Calculated properties

* aqueous cleavage of the Sn-O bond of Sn(OH)3-OSn(OH)2CH3 (a cluster model of a tin-oxo resist) by HF with H3O⁺, route starting with metal binding of the new group, in 1 M pre-associated etchant with 3 extra explicit solvent waters: r2SCAN-D4/SMD//B3LYP-D4 (remark: this method missed its lab check; the metal has fewer neighbors than in many solids, so may react far more easily than its film; the metal may hold too few waters; ωB97M-V's barriers on metals are below measured ones; forms with a further bridge, which can be much lower, were left out) Gibbs free energy of activation ΔG‡ at 25 °C for the greatest climb from the reactants or any previously reached minimum 46.5 kJ/mol, log10 of the pseudo-first-order Eyring rate constant per bond in s⁻¹ at 25 °C and 1 mol/L preassociated etchant 4.6
* oxidation by aqueous Cl2 of the Si–Si bond in silicon modeled as a Si(OH)3–SiH3 cluster, single-step oxidation in 1 M etchant, 3 extra water molecules treated explicitly: PBE0-D3(BJ)/SMD//B3LYP-D4 (remark: this method missed its lab check) Gibbs free energy of activation ΔG‡ at 25 °C for the greatest climb from the reactants or any previously reached minimum 59.5 kJ/mol, lg(k/s⁻¹) per bond from Eyring theory at 25 °C and c(etchant) = 1 mol/L 2.4
* HCl-induced splitting of Al(OH)2(H2O)-OAl(OH)2(H2O) (Al2O3 model cluster) at its Al–O bond under aqueous conditions, route starting with metal binding of the new group, in 1 M pre-associated etchant with 3 extra explicit solvent waters: ωB97M-V/SMD//B3LYP-D4 (remark: this method missed its lab check; the metal has fewer neighbors than in many solids, so may react far more easily than its film; the metal may hold too few waters; ωB97M-V's barriers on metals are below measured ones; forms with a further bridge, which can be much lower, were left out) Gibbs free energy of activation ΔG‡ at 25 °C for the greatest climb from the reactants or any previously reached minimum 62.0 kJ/mol, log10 of the pseudo-first-order Eyring rate constant per bond in s⁻¹ at 25 °C and 1 mol/L preassociated etchant 1.9
* nucleophilic cleavage by F⁻ of the Si–N bond in the Si(NH2)2F-NH2 cluster model of Si3N4 in aqueous media, with 3 extra explicit water molecules and 1 M etchant, via an associative route: DLPNO-CCSD(T)/CBS//B3LYP-D4 plus ωB97M-V/SMD solvation (remark: this method missed its lab check; ωB97M-V's Si-N barriers are far below those from measured etch rates) Gibbs free energy of activation ΔG‡ at 25 °C for the greatest climb from the reactants or any previously reached minimum 86.7 kJ/mol, lg(k/s⁻¹) per bond from Eyring theory at 25 °C and c(etchant) = 1 mol/L -2.4
* aqueous cleavage of the Hf-O bond of Hf(OH)3-OAl(OH)2(H2O) (a cluster model of doped or mixed HfO2) by HF2⁻, 3 additional explicit H₂O, etchant at 1 mol L⁻¹, path starting with binding of the new group at the metal center: r2SCAN-D4/SMD//B3LYP-D4 (remark: this method missed its lab check; the metal has fewer neighbors than in many solids, so may react far more easily than its film; the metal may hold too few waters; ωB97M-V's barriers on metals are below measured ones; forms with a further bridge, which can be much lower, were left out) Gibbs free energy of activation ΔG‡ at 25 °C for the greatest climb from the reactants or any previously reached minimum 53.4 kJ/mol, lg(k/s⁻¹) per bond from Eyring theory at 25 °C and c(etchant) = 1 mol/L 3.4
* aqueous oxidation of the Si-H bond of Si(SiH3)(PH2)(OH)-H (a cluster model of silicon with phosphorus) by peracetic acid, stepwise oxidative pathway, 1 M etchant, 3 added explicit waters: ωB97M-V/C-PCM//B3LYP-D4 (remark: this method missed its lab check) Gibbs free energy of activation ΔG‡ at 25 °C for the greatest climb from the reactants or any previously reached minimum 124.0 kJ/mol, lg(k/s⁻¹) per bond from Eyring theory at 25 °C and c(etchant) = 1 mol/L -8.9
* aqueous Ge–Si cleavage reaction between HF2⁻ and Ge(OSiH3)2(SiH3)-SiH3 (a molecular model of SiGe with a native oxide overlayer), with 3 extra explicit water molecules and 1 M etchant, via an associative route: ωB97M-V/SMD//B3LYP-D4 (remark: this method missed its lab check; rough, as its top isn't a saddle; ωB97M-V's barriers for Ge and SiGe are far above those from measured etch rates) Gibbs free energy of activation ΔG‡ at 25 °C for the greatest climb from the reactants or any previously reached minimum 141.9 kJ/mol, lg(k/s⁻¹) per bond from Eyring theory at 25 °C and c(etchant) = 1 mol/L -12.1, log k_2 (Eyring, per bond, k_2 in M⁻¹ s⁻¹, 25 °C, infinite dilution) -12.1
* aqueous oxidation of the Si-Si bond of Si(OH)-Si across the dimer of a nine-atom cage cut from Si(100) and capped with H (a cluster model of silicon) by H2O2, stepwise oxidative pathway, 1 M etchant, 3 added explicit waters: PBE0-D3(BJ)/SMD//B3LYP-D4 (remark: this method missed its lab check) Gibbs free energy of activation ΔG‡ at 25 °C for the greatest climb from the reactants or any previously reached minimum 78.4 kJ/mol, lg(k/s⁻¹) per bond from Eyring theory at 25 °C and c(etchant) = 1 mol/L -0.9